When Y- and F-doped o-ZrO₂ (Pca2₁), Y on 3.12% of cation sites and F on 1.56% of anion sites (unstressed, one Zr₃₁YO₆₃F special quasi-random structure, single-domain, long axis labelled 1, positive 3 along the polarization relative to the fluorite parent phase) is calculated with hybrid DFT (HSE06) (remark: not checked against measurements), the elastic constant C11 is 347 GPa, the elastic constant C22 is 398 GPa, the elastic constant C33 is 392 GPa, the elastic constant C23 is 130 GPa, the elastic constant C13 is 100 GPa and the elastic constant C12 is 133 GPa.
When ZrO₂ (polar orthorhombic Pca2₁) doped with Mg on 3.12% of the cation sublattice and charge-balanced by vacancies on 1.56% of O sites ((001) film, -1% biaxial strain, Zr₃₁MgO₆₃ SQS cell, single domain, axis 1 = long axis, axis 3 ∥ P (fluorite reference)) is calculated with DFT (LDA) (remark: not checked against measurements), the elastic constant C11 is 409 GPa, the elastic constant C22 is 388 GPa, the elastic constant C33 is 393 GPa, the elastic constant C23 is 142 GPa, the elastic constant C13 is 138 GPa and the elastic constant C12 is 184 GPa.
We ran DFT (r2SCAN) on wurtzite AlN alloyed with Mg and Ti at 16.7% and 16.7% of the cation sites, respectively ((0001) film, equibiaxial strain 0%, one SQS realization (Al₃₂Mg₈Ti₈N₄₈), single polarization domain) (remark: not checked against measurements) and found that its elastic constant C11 is 331 GPa, its elastic constant C12 is 137 GPa, its elastic constant C13 is 118 GPa, its elastic constant C33 is 261 GPa and its elastic constant C44 is 103 GPa.
We ran hybrid DFT (HSE06) on Ce-substituted Pca2₁ HfO₂, 6.25% of cation sites (unstressed, one Hf₃₀Ce₂O₆₄ special quasi-random structure, single-domain, long axis labelled 1, positive 3 along the polarization relative to the fluorite parent phase) (remark: not checked against measurements) and found that its elastic constant C11 is 366 GPa, its elastic constant C22 is 415 GPa, its elastic constant C33 is 407 GPa, its elastic constant C23 is 136 GPa, its elastic constant C13 is 107 GPa and its elastic constant C12 is 143 GPa.
When Al–Y co-doped polar o-phase ZrO₂ (Pca2_1) with Al on 3.12% and Y on 3.12% of cation sites, compensated by vacancies on 1.56% of O sites (unstressed, one Zr₃₀AlYO₆₃ special quasi-random structure, single-domain, long axis labelled 1, positive 3 along the polarization relative to the fluorite parent phase) is calculated with DFT (LDA) (remark: not checked against measurements), the elastic constant C11 is 360 GPa, the elastic constant C22 is 381 GPa, the elastic constant C33 is 373 GPa, the elastic constant C23 is 131 GPa, the elastic constant C13 is 119 GPa and the elastic constant C12 is 150 GPa.
We ran DFT (r2SCAN) on wurtzite AlN alloyed with Zn and Hf at 16.7% and 16.7% of the cation sites, respectively ((0001) film, equibiaxial strain -2%, one SQS realization (Al₃₂Zn₈Hf₈N₄₈), single polarization domain) (remark: not checked against measurements) and found that its elastic constant C11 is 341 GPa, its elastic constant C12 is 158 GPa, its elastic constant C13 is 125 GPa, its elastic constant C33 is 312 GPa and its elastic constant C44 is 85 GPa.
When wurtzite BeO with 16.7% Mg on the cation sublattice (fully relaxed, single Be₄₀Mg₈O₄₈ SQS, single domain) is calculated with DFT (r2SCAN) (remark: not checked against measurements), the elastic constant C11 is 367 GPa, the elastic constant C12 is 129 GPa, the elastic constant C13 is 111 GPa, the elastic constant C33 is 358 GPa and the elastic constant C44 is 118 GPa.
When w-Al₀.₆₇Sc₀.₃₃N with 12.5% O on the anion sublattice and 4.17% compensating vacancies on the cation sublattice (fully relaxed, single Al₃₀Sc₁₆N₄₂O₆ SQS, single domain) is calculated with DFT (r2SCAN) (remark: not checked against measurements), the elastic constant C11 is 279 GPa, the elastic constant C12 is 137 GPa, the elastic constant C13 is 115 GPa, the elastic constant C33 is 191 GPa and the elastic constant C44 is 95 GPa.
When wurtzite Al₀.₈₃Sc₀.₁₇N with 4.17% La on the cation sublattice (fully relaxed, single Al₃₈Sc₈La₂N₄₈ SQS, single domain) is calculated with hybrid DFT (HSE06) (remark: not checked against measurements), the elastic constant C11 is 321 GPa, the elastic constant C12 is 140 GPa, the elastic constant C13 is 121 GPa, the elastic constant C33 is 279 GPa and the elastic constant C44 is 96 GPa.
We ran DFT (LDA) on ZrO₂ (polar orthorhombic Pca2₁) doped with Sr on 3.12% of the cation sublattice and charge-balanced by vacancies on 1.56% of O sites ((111) film, +1% biaxial strain, Zr₃₁SrO₆₃ SQS cell, single domain, axis 1 = long axis, axis 3 ∥ P (fluorite reference)) (remark: not checked against measurements) and found that its elastic constant C11 is 358 GPa, its elastic constant C22 is 366 GPa, its elastic constant C33 is 360 GPa, its elastic constant C23 is 123 GPa, its elastic constant C13 is 117 GPa and its elastic constant C12 is 146 GPa.
We ran DFT-PBEsol on wurtzite Zn0.67Mg0.33O with uncompensated vacancies on 2.08% of the O sites (stress-free, one quasi-random Zn32Mg16O47 cell, single domain) (remark: not checked against measurements) and found that its elastic constant C11 is 190 GPa, its elastic constant C12 is 108 GPa, its elastic constant C13 is 97 GPa, its elastic constant C33 is 183 GPa and its elastic constant C44 is 41 GPa.
When HfO₂ (polar orthorhombic Pca2₁) doped with Nd on 6.25% of the cation sublattice and charge-balanced by vacancies on 1.56% of O sites ((111) film, 0% biaxial strain, Hf₃₀Nd₂O₆₃ SQS cell, single domain, axis 1 = long axis, axis 3 ∥ P (fluorite reference)) is calculated with DFT (LDA) (remark: not checked against measurements), the elastic constant C11 is 396 GPa, the elastic constant C22 is 388 GPa, the elastic constant C33 is 380 GPa, the elastic constant C23 is 133 GPa, the elastic constant C13 is 129 GPa and the elastic constant C12 is 161 GPa.
We ran DFT (LDA) on polar orthorhombic (Pca21) ZrO2 with In on 6.25% of the cation sites and compensating vacancies on 1.56% of the O sites ((001) film at +2% biaxial strain, one quasi-random Zr30In2O63 cell, single domain, axis 1 the long one and 3 along the polarization as counted from fluorite) (remark: not checked against measurements) and found that its elastic constant C11 is 299 GPa, its elastic constant C22 is 359 GPa, its elastic constant C33 is 342 GPa, its elastic constant C23 is 117 GPa, its elastic constant C13 is 98 GPa and its elastic constant C12 is 105 GPa.
When Si-doped o-ZrO₂ (Pca2₁) at 6.25% of the cation sites, with the dopants layered in successive adjacent cation planes perpendicular to b (cell and ions relaxed to zero stress, Zr₃₀Si₂O₆₄ cell, single-domain state, 1 along the long axis, 3 along P measured from the fluorite phase) is calculated with DFT-PBEsol (remark: not checked against measurements), the elastic constant C11 is 309 GPa, the elastic constant C22 is 359 GPa, the elastic constant C33 is 354 GPa, the elastic constant C23 is 130 GPa, the elastic constant C13 is 103 GPa and the elastic constant C12 is 132 GPa.
When Al–Y co-doped polar o-phase Hf₀.₅Zr₀.₅O₂ (Pca2_1) with Al on 6.25% and Y on 6.25% of cation sites, compensated by vacancies on 3.12% of O sites (unstressed, one Hf₁₄Zr₁₄Al₂Y₂O₆₂ special quasi-random structure, single-domain, long axis labelled 1, positive 3 along the polarization relative to the fluorite parent phase) is calculated with hybrid DFT (HSE06) (remark: not checked against measurements), the elastic constant C11 is 304 GPa, the elastic constant C22 is 384 GPa, the elastic constant C33 is 382 GPa, the elastic constant C23 is 130 GPa, the elastic constant C13 is 106 GPa and the elastic constant C12 is 136 GPa.
When Hf₀.₅Zr₀.₅O₂ (polar orthorhombic Pca2₁) doped with Sr on 6.25% of the cation sublattice and charge-balanced by vacancies on 3.12% of O sites ((111) film, 0% biaxial strain, Hf₁₅Zr₁₅Sr₂O₆₂ SQS cell, single domain, axis 1 = long axis, axis 3 ∥ P (fluorite reference)) is calculated with DFT (LDA) (remark: not checked against measurements), the elastic constant C11 is 373 GPa, the elastic constant C22 is 354 GPa, the elastic constant C33 is 355 GPa, the elastic constant C23 is 122 GPa, the elastic constant C13 is 128 GPa and the elastic constant C12 is 154 GPa.